Calculations on a neutral H interstitial in YTi2Ga4 in I4/mmm (28-atom cell, from the pure elements) with AM05 (remark: doubtful: it includes the strain energy of another functional's geometry) yield a formation energy of -0.29 eV.

Calculations on SSeV in P3m1 with LDA yield a density of states within about 0.4 eV of the Fermi level of 0.609 states/eV per atom, a spin polarisation near the Fermi level of -10.60 % and a largest spin moment on one atom of 0.829 μB.

With PET-MAD-S 1.6 (machine-learned potential), we obtain for a neutral Pt vacancy in L11 PtCu in R-3m (32-atom cell, Pt-rich) a formation energy of 2.14 eV.

Calculations on neutral C in an interstitial position in N4NbTaZr2 in P-6m2 (32-atom cell) with PBE yield a density of states within about 0.4 eV of the Fermi level of 0.346 states/eV per atom.

Calculations on the (10-10) face of NZr in P6_3/mmc (11.1 Å film) with PBE yield a surface energy of 2.05 J/m².

With PBE, we obtain for CdClI3Rb2 in Immm (remark: doubtful) a hole mass (harmonic mean over directions) of 1.760 m_e.

With HSE06, we obtain for a sheet of MgCdCl4 in C2/m (3 layers) an ionization energy of 8.84 eV.

With PBE+D3, we obtain for a sheet of GaInSSe in R3m (2 layers) (remark: doubtful) an ionization energy of 6.17 eV.